First-principles data

gas-phase reaction SiH2Me2 → SiMe2 + H2 by ωB97M(2)//PBE0-D3(BJ) (remark: the same calculation in ωB97M-V missed its lab check) → single-step barrier height in enthalpy at 298 K 282.0 kJ mol⁻¹
gaseous CoBr2, name: cobalt dibromide by r²SCAN-D4//ωB97X-D3(BJ) (remark: not checked against measurements; a ground state's spin is unsure) → adiabatic ionization energy (AIE) 9.53 eV
bare (101) surface of anatase TiO2, reaction SiMe3(NMe2) → SiMe3* + NMe2* (dissociative adsorption), 1.16 nm² surface cell by ωB97M-V//r²SCAN+rVV10 (remark: r2SCAN+rVV10 missed its lab check on barriers) → activation energy with respect to the adsorbed reactant 0.84 eV, ΔETS with reactants at infinite separation as reference -0.48 eV, barrier for the reverse reaction 0.87 eV, Ea,overall (largest energy increase from any state to a later one) 0.84 eV
clean surface of InGaZnO4 in the amorphous phase, surface Zn atom (bonded to 3 O, and to Cl of the adsorbate; 1.7 Å below the adsorbate-free surface's top heavy atom) beside intact adsorbed ZrCl4, surface coverage 0.86 nm⁻² by HSE06 ΔSCF on r²SCAN+rVV10 geometries (remark: its lab check passed, but had no case like this; one small patch, and a learned potential made the glass; its calibration, in a metal, may not carry over) → BE(Zn 2p3/2) relative to E_vac of the surface prior to adsorption (single-line experimental calibration) 1027.88 eV
amorphous SiO2 with 4.1 OH per nm², O atom (in O2S; bonded to S) of reacted SO2 (inserted into a surface Si-O bond), coverage 0.69 per nm² by PBEsol ΔSCF on r²SCAN+rVV10 geometries (remark: its lab check passed, but had no case like this; one small patch, and a learned potential made the glass; the surface is metastable, as it has a lower form; other products may be lower) → BE(O 1s) relative to E_vac of the surface prior to adsorption (single-line experimental calibration) 538.21 eV, EB(O 1s) − EB(substrate O 1s) 0.05 eV
elementary step MoHO2Br* + * → MoO2Br* + H* on Mo(110) by RPBE//rev-vdW-DF2 → ETS − EIS, with the adsorbed reactant as initial state 0.42 eV
freestanding (0001)-oriented film of wurtzite ZnO (P63mc, 2 cation layers thick), (2×2) cell, OH⁻(ads) on the (+) face, H⁺(ads) on the (−) face, 2 of each per 36 Å² by r²SCAN+rVV10 (remark: not checked against measurements) → CN_eff (cation layer 1 from the polarization's positive face) 4.3, CN_eff (cation layer 2 from the polarization's positive face) 3.8
Si-O bond breaking by H3PO4 (aqueous, SiO_xN_y cluster model Si(NHSiH3)2(OH)-OSiH3), with 3 extra explicit water molecules and 1 M etchant, via an associative route other than the lowest route identified by PBE0-D3(BJ)/SMD//B3LYP-D4 (remark: this method missed its lab check) → Gibbs free energy barrier at 25 °C (largest rise from the reactants or any preceding minimum) 64.5 kJ mol⁻¹